DFT results

When a Zn atom (neighbours O at 2.00, 2.03, 2.05 and 2.23 Å; H at 1.79 Å; nearest metal In at 2.93 Å; 1.79 Å from the defect) at interstitial H (charge -1; as H on metal; nearest metals Zn at 1.8 Å, In at 1.9 Å, Zn at 2.5 Å, In at 3.4 Å and Zn at 3.5 Å) in a-InGaZnO4 cooled at a rate of 3 × 10¹² K/s is calculated with LAK on r2SCAN geometries (remark: such values missed their lab check; a learned potential made the glass; usually not the lowest form at this charge; includes a lasting rearrangement of the glass), the ⁶⁷Zn quadrupolar coupling constant C_Q is 27.3 MHz and the EFG tensor asymmetry is 0.31.

We ran r2SCAN on a Zn atom (bonded to 4 O; 2.91 Å from the defect) at an O vacancy holding two H (charge +2; as one H on metal and a hydroxyl; the missing O was bonded to 2 In and 2 Zn; nearest metals Zn at 2.0 Å, In at 2.1 Å, In at 2.6 Å, Zn at 3.0 Å and Zn at 3.0 Å) in amorphous indium-zinc oxide (1:2 In:Zn) (remark: such values missed their lab check; a learned potential made the glass) and found that its ⁶⁷Zn quadrupolar coupling constant C_Q is 25.9 MHz and its EFG tensor asymmetry is 0.74.

We ran r2SCAN on a Zn atom (bonded to 4 O; 3.38 Å from the defect) at interstitial H (charge +1; as a hydroxyl; nearest metals Ga at 2.4 Å, In at 2.6 Å, In at 2.7 Å, In at 3.0 Å and Ga at 3.3 Å) in amorphous In-Ga-Zn-O (In:Ga:Zn = 2:2:1) (remark: such values missed their lab check; a learned potential made the glass; includes a lasting rearrangement of the glass) and found that its ⁶⁷Zn quadrupolar coupling constant C_Q is 14.2 MHz and its EFG tensor asymmetry is 0.78.

When a Zn atom (bonded to 4 O; 3.94 Å from the defect) at an O vacancy holding two H (charge 0; as two H on metals; the missing O was bonded to 1 Ga and 3 Zn; nearest metals Zn at 1.7 Å, Zn at 1.9 Å, Zn at 1.9 Å, Ga at 2.4 Å and In at 3.5 Å) in amorphous In-Ga-Zn-O (In:Ga:Zn = 1:2:1) is calculated with r2SCAN (remark: such values missed their lab check; a learned potential made the glass; includes a lasting rearrangement of the glass), the ⁶⁷Zn quadrupolar coupling constant C_Q is -21.1 MHz and the EFG tensor asymmetry is 0.84.

We ran r2SCAN on a Zn atom (bonded to 4 O; 3.60 Å from the defect) at an O vacancy holding one H (charge +1; as H on metal; the missing O was bonded to 2 In and 2 Zn; nearest metals In at 2.1 Å, In at 2.3 Å, Zn at 2.5 Å, Zn at 3.1 Å and In at 3.7 Å) in amorphous In-Ga-Zn-O (In:Ga:Zn = 2:1:2) (remark: such values missed their lab check; a learned potential made the glass) and found that its ⁶⁷Zn quadrupolar coupling constant C_Q is 20.8 MHz and its EFG tensor asymmetry is 0.35.

We ran LAK on r2SCAN geometries on a Zn atom (bonded to 4 O; to 5 O without the defect; 3.67 Å from the defect) at interstitial H (charge -1; as a hydroxyl; nearest metals Zn at 2.4 Å, Ga at 2.6 Å, Ga at 2.7 Å, Zn at 3.0 Å and Ga at 3.0 Å) in amorphous In-Ga-Zn-O (In:Ga:Zn = 1:1:2) (remark: such values missed their lab check; a learned potential made the glass; metals trap two of the electrons, and in HSE06 such forms are almost never as stable as charge +1) and found that its ⁶⁷Zn quadrupolar coupling constant C_Q is -29.8 MHz.

When a Zn atom (bonded to 4 O; 3.45 Å from the defect) at an O vacancy holding one H (charge +1; as H on metal; the missing O was bonded to 4 Zn; nearest metals Zn at 2.0 Å, Zn at 2.0 Å, Zn at 2.0 Å, Zn at 3.0 Å and Zn at 3.4 Å) in amorphous In-Ga-Zn oxide (In:Ga:Zn = 1:1:4) is calculated with LAK on r2SCAN geometries (remark: such values missed their lab check; a learned potential made the glass; the sign means little, as η is near 1), the ⁶⁷Zn quadrupolar coupling constant C_Q is 32.6 MHz.

When a Zn atom (bonded to 4 O; 3.38 Å from the defect) at an O vacancy holding one H (charge +1; as H on metal; the missing O was bonded to 1 In, 1 Ga and 1 Zn; nearest metals Zn at 1.7 Å, Ga at 2.0 Å, In at 2.6 Å, Ga at 3.1 Å and Ga at 3.2 Å) in amorphous In-Ga-Zn-O (In:Ga:Zn = 1:3:2) is calculated with r2SCAN (remark: such values missed their lab check; a learned potential made the glass), the ⁶⁷Zn quadrupolar coupling constant C_Q is 12.3 MHz and the EFG tensor asymmetry is 0.48.

When a Zn atom (bonded to 4 O; 3.66 Å from the defect) at an O vacancy (charge 0; the missing O was bonded to 2 Ga and 1 Zn; nearest metals Zn at 1.6 Å, Ga at 1.6 Å, Ga at 2.7 Å, Zn at 3.7 Å and Ga at 3.7 Å) in amorphous gallium-zinc oxide (1:1 Ga:Zn) is calculated with LAK on r2SCAN geometries (remark: such values missed their lab check; a learned potential made the glass), the ⁶⁷Zn quadrupolar coupling constant C_Q is 13.3 MHz.

We ran LAK on r2SCAN geometries on a Zn atom (bonded to 4 O at 1.95 to 2.14 Å) in amorphous indium-zinc oxide (1:3 In:Zn) (quenched structure 1, no defects) (remark: such values missed their lab check; a learned potential made the glass) and found that its ⁶⁷Zn quadrupolar coupling constant C_Q is 21.3 MHz.

We ran HSE06 on r2SCAN geometries on a Zn atom (bonded to 4 O; 2.59 Å from the defect) at interstitial H (charge +1; as a hydroxyl; nearest metals Ga at 2.4 Å, Zn at 2.4 Å, Zn at 2.6 Å, Ga at 3.2 Å and Zn at 3.4 Å) in amorphous In-Ga-Zn-O (In:Ga:Zn = 1:3:6) (remark: such values missed their lab check; a learned potential made the glass; the sign means little, as η is near 1) and found that its ⁶⁷Zn quadrupolar coupling constant C_Q is 33.8 MHz.

We ran LAK on r2SCAN geometries on a Zn atom (bonded to 4 O; 3.53 Å from the defect) at an O vacancy holding one H (charge +1; as H on metal; the missing O was bonded to 4 Zn; nearest metals Zn at 1.8 Å, Zn at 1.9 Å, Zn at 1.9 Å, Zn at 2.7 Å and Ga at 3.8 Å) in amorphous gallium-zinc oxide (1:5 Ga:Zn) (remark: such values missed their lab check; a learned potential made the glass) and found that its ⁶⁷Zn quadrupolar coupling constant C_Q is -16.2 MHz.